DFT results

| Compound | Case | Theory | Remark | Result |
|---|---|---|---|---|
| SiCl3N(C(CH3)(NCH(CH3)2))(CH(CH3)2)/NiSi(111) (Ni/Si-terminated) | - | RPBE//rev-vdW-DF2 | the same calculation in rev-vdW-DF2 missed its lab check; a lower, chelated state may have been missed | binding energy to the surface (negative if bound) 1.14 eV; formation energy with gas-phase CH4, NH3, SiH4, HCl and H2 molecules as reference 7.27 eV |
| Hf(OEt)4 adsorbed on β-Si3N4(0001) with 6.0 F and 6.0 NH per nm² | molecular adsorption, coverage 0.67 nm⁻² | r2SCAN+rVV10 | not checked against measurements; counts from the monomer, though the vapour can be largely dimers | ΔE_ads (negative means binding) -1.08 eV |
| Mo(NMe2)4 adsorbed on amorphous HfO2 with 6.7 OH per nm² | molecular adsorption, coverage 0.84 nm⁻² | rev-vdW-DF2//r2SCAN+rVV10 | not checked against measurements; one small patch, and a learned potential made the glass; at best metastable, as a reacted form is lower in r2SCAN+rVV10 | ΔE_ads (negative means binding) -1.00 eV |
| MoF6* on Si-terminated tetragonal MoSi2(112) with H* preadsorbed at 7.3 nm⁻² | surface cell area 1.24 nm² | r2SCAN+rVV10//rev-vdW-DF2 | the same calculation in rev-vdW-DF2 missed its lab check on clean surfaces; the surface itself rearranges; the layer rearranges into a higher form than its reference, and a lower one may exist; a ligand has nearly left the adsorbed molecule | binding energy to the surface (negative if bound) -2.41 eV; change in adsorption energy relative to the clean surface (positive = weaker binding) 0.75 eV |